Computed values

CCHCHCCHCC adsorbed on the Mo(110) surface was studied in rev-vdW-DF2, where its shortest C–Mo bond length between adsorbate and surface equals 1.99 Å and its max. C-C bond length (adsorbate) equals 1.46 Å.